Crystal; System; Method; Remark; Infrared intensity per cell, sum of the two in-plane polarizations [km/mol]
bare p(2x2) Si(100) slab with buckled Si–Si dimers; "band of the umbrella of CH3 bonded to C (mixed with the wag of CH2 bonded to C and N; 5 modes per cell) at the reacting site after the step Hf(NEtMe)4 → Hf(NEtMe)3* + NEtMe*, 1.2 nm² cell"; PBEsol; "not checked against measurements; the product may have lower forms; rough, from few k-points"; 45